First-principles data

Crystal  Symmetry  System  Functional  Remark  Result
orthorhombic BeSiSb₂  No. 38  -  PBEsol  -  energy relative to the I-42d order 51.42 meV/atom
A15 Ta3Au  Pm-3n  -2.4% uniaxial strain along [110]  r²SCAN  -  density 17.42 g/cm³; mean distance to the nearest neighbour 2.674 Å; shortest distance from Ta to its first shell of neighbours 2.597 Å; longest distance from Ta to its first shell of neighbours 3.253 Å; mean transverse strain 0.929 %
AgCu  P4/mmm  -0.75% uniaxial strain along [110]  r²SCAN  -  density of states within about 0.2 eV of the Fermi level 0.279 states/eV per atom; mean Fermi velocity 10.43 10⁵ m/s; energy relative to the unstrained cell 0.189 meV/atom; uniaxial stress, positive in tension -0.617 GPa
cubic KBa₂O₆Br  No. 225  -  PBEsol  -  static dielectric constant 17
cubic Cs₂LiLuI₆  No. 225  -  HSE12s  -  theoretical smallest direct gap 4.348 eV
trigonal Al₆Se₅S  No. 156  under an applied pressure of 2 GPa  HSE06+D3  -  lattice constant a 3.662 Å; lattice constant c 23.79 Å; density 3.538 g/cm³; mean distance to the nearest neighbour 2.400 Å; shortest distance from Al to its first shell of neighbours 2.329 Å; longest distance from Al to its first shell of neighbours 2.554 Å
trigonal Ge₂SnS₃  No. 164  -  r²SCANh  -  volume 21 Å³/atom
orthorhombic Pt₂Al  No. 62  -  rSCAN  -  density of states within about 0.4 eV of the Fermi level 0.346 states/eV per atom
tetragonal CaLaIr₄As₄  No. 123  (001)-plane biaxial strain: +1.5%  PET-MAD-S 1.6 (machine-learned potential)  -  energy relative to the unstrained cell 5.199 meV/atom; mean in-plane stress, positive in tension 3.094 GPa
trigonal Pd₂Ni  No. 164  -  r²SCAN+rVV10  -  density of states within about 0.2 eV of the Fermi level 0.790 states/eV per atom; mean Fermi velocity 4.061 10⁵ m/s; spin polarisation near the Fermi level -68.58 %; largest spin moment on one atom 1.141 μB
orthorhombic Zn₃MnO₄  No. 47  -  HISS  doubtful  hole mass (harmonic mean over directions) 0.888 m_e
orthorhombic MgNb₃Ir₂NiIn₂  No. 38  -  HSE06  -  formation energy -0.3 eV/atom